DFT results

Within HSE06 hybrid DFT, a Hg_Si center in beta-Si3N4 (defect charge +1, electron spin 3/2, point symmetry ~C1) (remark: the ground state is unsure) is found to have a net spin on all the Hg atoms of 0.13 electrons, a net spin on all the N atoms of 2.87 electrons and a net spin on all the Si atoms of 0.00 electrons.